Q: What does rev-vdW-DF2 give for the band of the symmetric C-H stretch of CH3 bonded to Si (3 modes per cell) at the reacting site before the step O-H* + HfCl4 → O-HfCl3* + HCl on α-cristobalite SiO2(101) surface with 2.4 trimethylsiloxy and 2.4 OH groups per nm² (lateral cell size 1.6 nm²) (remark: such values missed their lab check in r2SCAN+rVV10; one of several forms of this termination)?
A: The mean harmonic wavenumber weighted by IR intensity is 2937 cm⁻¹.

Task: estimate the r2SCAN meta-GGA result for a pair made of Ca on the Hf site and interstitial H (Ca(Hf)–H(i)) in baddeleyite-type hafnium(IV) oxide (M_tot = 1 μ_B at q = +2, M_tot = 0 μ_B at q = +1) (remark: the same atoms are lower as another defect; one charge would lose its carrier to a band; the host itself traps this carrier about as well; this method missed its lab check).
Answer: (+1/+2) charge transition level above the VBM -0.12 eV and (+1/+2) charge transition level below the CBM 4.70 eV

Q: What does r2SCAN on r2SCAN+rVV10 geometries give for a Cl atom (bonded to W; one of 2 alike) of intact adsorbed WOCl4 on Ru(0001), with a quarter layer of O in hcp hollows (2×2) (coverage 0.99 per nm²) (remark: at best metastable, as a reacted form is lower)?
A: The Bader effective charge of chlorine in the ground state is -0.48 e, the Bader charge on core-ionised Cl, counting the hole's positive charge is 0.07 e and the extra electrons in the adsorbate's Bader volumes with the core hole relative to the ground state (overestimate of charge transfer) is 0.70.

Q: What does r2SCAN on HSE06 geometries give for a pair made of Cu on the Zn site and Li on the Zn site (Cu(Zn)–Li(Zn)) in wurtzite zinc monoxide (space group P63mc, No. 186) (charge 0, spin 1, about Cs symmetry, nucleus: Zn with 4 O at 1.96 to 1.97 Å, 3.21 Å from the atom with the most spin, mean of 2 alike)?
A: The quadrupole coupling constant of ⁶⁷Zn is 4.33 MHz and the local spin population from Voronoi analysis is 0.008 electrons.

Task: estimate the PBE0-D3(BJ)/SMD//B3LYP-D4 result for the aqueous oxidation of the Si-Ge bond of SiH3-GeH3 (a cluster model of SiGe) by H2O2 with HF (3 further explicit waters, etchant at 1 mol/L, its parts already together, multistep oxidation) (remark: this method missed its lab check; ωB97M-V's barriers for Ge and SiGe are far above those from measured etch rates).
Answer: effective activation Gibbs energy at 25 °C (maximum rise above the lowest preceding minimum, reactants included) 116.1 kJ mol⁻¹ and common logarithm of the transition-state theory (TST) rate per bond per second with 1 molar pre-associated etchant at 25 °C -7.6

Task: estimate the rev-vdW-DF2 result for the band of the antisymmetric Si-N stretch of NH bonded to two Si (one mode per cell) at the reacting site before the step N-H* + HfCl4 → N-HfCl3* + HCl on (0001) surface of β-Si3N4 bearing 6.0 NH2 and 6.0 NH per square nanometer (lateral cell size 1.5 nm²) (remark: such values missed their lab check in r2SCAN+rVV10; less sure, as it couples to atoms that were held).
Answer: harmonic vibrational wavenumber ν̃ 927 cm⁻¹

Task: estimate the HSE06 hybrid DFT result for a pair made of C on the O site and Si on the Zr site (C(O)–Si(Zr)) in monoclinic zirconium(IV) oxide (space group P21/c, No. 14) (charge -1, spin 1/2, on the O site with 4 Zr at a mean 2.21 Å, about C1 symmetry, nucleus: Zr with 6 O at 2.04 to 2.30 Å and 1 C at 2.38 Å, 2.38 Å from the atom with the most spin) (remark: this charge is never the stable one; the isotropic part is numerically unsure by about 3 MHz; the isotropic part lacks core polarization).
Answer: ⁹¹Zr Fermi contact term A_iso -62.9 MHz

Task: estimate the DFT (PBEsol) result for the band of the rock of CH3 bonded to three Rh (2 modes per cell) at the reacting site after the step InMe3 → InMe2* + Me* on adsorbate-free Rh(111) (lateral cell size 1.0 nm²) (remark: such values missed their lab check in r2SCAN+rVV10; the product may have lower forms).
Answer: mean harmonic wavenumber weighted by IR intensity 444 cm⁻¹

Q: What does HSE06 on r2SCAN geometries give for an O atom (bonded to 1 Ga and 3 Zn; 3.57 Å from the defect) at interstitial H (charge -1; as H on metal; nearest metals Zn at 1.6 Å, Zn at 1.7 Å, Ga at 3.0 Å, Ga at 3.1 Å and Zn at 3.6 Å) in non-crystalline In–Ga–Zn oxide with [In]:[Ga]:[Zn] = 1:1:4 (remark: such values missed their lab check; a learned potential made the glass; usually not the lowest form at this charge; the sign means little, as η is near 1)?
A: The ¹⁷O NMR quadrupolar coupling parameter C_Q is -1.72 MHz.

Q: What does r2SCAN+rVV10 give for the reaction O-H* + O-Al(iBu)2* → (O)2Al(iBu)* + isobutane (later ligand exchange; following O-H* + Al(iBu)3 → O-Al(iBu)2* + isobutane; the grafted Al is bonded to one O and one OH of the surface) on hydroxylated α-Al2O3(0001) surface bearing 15.3 bridging OH per nm² (periodic cell with a 1.37 nm² cross section)?
A: The vacuum-aligned highest occupied eigenvalue of the slab in the final state without any gas-phase product is -4.87 eV, the lowest unoccupied energy level of the product slab with respect to vacuum, without any gaseous by-product is -0.87 eV and the net change over the step in the simulation cell's out-of-plane dipole (positive outwards, initial surface to final surface, any gas-phase product removed) is 0.19 e Å.

Q: What does harmonic transition-state theory on optB88-vdW//rev-vdW-DF2 give for the reaction Ir(CH2CHCHCH2)(Cp)* → Ir(Cp)* + CH2CHCHCH2* on Ir(211) precovered with 7.7 CO per nm² (1.82 nm² cell) (remark: the same calculation in rev-vdW-DF2 missed its lab check on clean surfaces' barriers; the saddle has no imaginary mode on a rigid slab; may be too fast, as any rise to the separated fragments isn't counted)?
A: The decadic logarithm of the forward rate coefficient in s⁻¹ at 200 °C is 9.6, the decadic logarithm of the forward rate coefficient in s⁻¹ at 300 °C is 10.1, the decadic logarithm of the forward rate coefficient in s⁻¹ at 400 °C is 10.5 and the common logarithm of the reaction probability per surface collision from the gas phase at 300 °C, layer blocking not included is 0.0.

Task: estimate the r2SCAN meta-GGA result for a pair made of C on the S site and a vacant S site (C(S)–Vac(S)) in tungstenite (tungsten(IV) sulfide) (space group P63/mmc, No. 194) (2H polytype, at the measured lattice, charge 0, C3v symmetry, atom: the defect's C, with 3 W as neighbours).
Answer: maximum eigenvalue of the atom's 3×3 on-site Hessian block (all other atoms frozen) 26.3 eV/Å², on-site force constant along the intermediate principal axis (all other atoms fixed) 26.1 eV/Å² and lowest eigenvalue of the single-atom Hessian (all other atoms frozen) 12.2 eV/Å²